Simulation summary

With DFT (r2SCAN), we obtain for tetragonal SnPd2SrSi [P4/nmm, no. 129] an absorption of a small sphere in water (400 to 700 nm) of 35 μm²/μm³ and an absorption of a small sphere in water (700 to 1350 nm) of 4.3 μm²/μm³.
Calculations on monoclinic IrY2Ge [P21/m, no. 11] with DFT (r2SCAN) yield an absorption of a small sphere in water (400 to 700 nm) of 19 μm²/μm³ and an absorption of a small sphere in water (700 to 1350 nm) of 5.8 μm²/μm³.
With DFT (r2SCAN), we obtain for Pd6PtCu5 [Cmmm] an absorption of a small sphere in water (400 to 700 nm) of 19 μm²/μm³ and an absorption of a small sphere in water (700 to 1350 nm) of 3.8 μm²/μm³.
With DFT (r2SCAN), we obtain for Sc3SnCN [P-3m1] an absorption of a small sphere in water (400 to 700 nm) of 20 μm²/μm³ and an absorption of a small sphere in water (700 to 1350 nm) of 5.2 μm²/μm³.
With DFT (r2SCAN), we obtain for cubic MnWNbTa [F-43m, no. 216] an absorption of a small sphere in water (400 to 700 nm) of 8.9 μm²/μm³ and an absorption of a small sphere in water (700 to 1350 nm) of 4.4 μm²/μm³.
Calculations on tetragonal AuRhHf2 [P4/mmm, no. 123] with DFT (r2SCAN) yield an absorption of a small sphere in water (400 to 700 nm) of 27 μm²/μm³ and an absorption of a small sphere in water (700 to 1350 nm) of 4.1 μm²/μm³.
Calculations on Ag5BrCl5 [C2/m] with DFT (r2SCAN) yield an absorption of a small sphere in water (400 to 700 nm) of 0.88 μm²/μm³ and an absorption of a small sphere in water (700 to 1350 nm) of 21 μm²/μm³.
Calculations on monoclinic Zn4Ca3Si2 [C2/m, no. 12] with DFT (r2SCAN) yield an absorption of a small sphere in water (400 to 700 nm) of 25 μm²/μm³ and an absorption of a small sphere in water (700 to 1350 nm) of 4.8 μm²/μm³.
With DFT (r2SCAN), we obtain for tetragonal Ga2In3 [P4/mbm, no. 127] an absorption of a small sphere in water (400 to 700 nm) of 4.0 μm²/μm³ and an absorption of a small sphere in water (700 to 1350 nm) of 0.98 μm²/μm³.
With DFT (r2SCAN), we obtain for rhombohedral ZnF3 [R-3c, no. 167] an absorption of a small sphere in water (400 to 700 nm) of 59 μm²/μm³ and an absorption of a small sphere in water (700 to 1350 nm) of 18 μm²/μm³.
With DFT (r2SCAN), we obtain for tetragonal BiAg2Mg3 [P4/mmm, no. 123] an absorption of a small sphere in water (400 to 700 nm) of 11 μm²/μm³ and an absorption of a small sphere in water (700 to 1350 nm) of 2.1 μm²/μm³.
With DFT (r2SCAN), we obtain for cubic Cd3Zr [Pm-3m, no. 221] an absorption of a small sphere in water (400 to 700 nm) of 17 μm²/μm³ and an absorption of a small sphere in water (700 to 1350 nm) of 8.5 μm²/μm³.